Computed values

carbon diffusion in bulk body-centered cubic tantalum by r2SCAN (remark: this method missed its lab check) => interstitial C migration barrier 1.58 eV